First-principles data

Compound; System; Functional; Remark; Infrared intensity (per cell, field normal to the surface) [km/mol]
alpha-cristobalite SiO2 (101) surface carrying 4.9 × 10¹⁴ single silanols/cm²; band of the Si-O stretch of O bonded to In and Si (one mode per cell) at the reacting site after the step O-SiMe3* + InMe3 → O-InMe2* + SiMe4 (earlier: SiMe3(NMe2) binds at O-H and loses NMe2 as HNMe2), lateral cell size 1.6 nm²; rev-vdW-DF2; "not checked against measurements; the product may have lower forms"; 160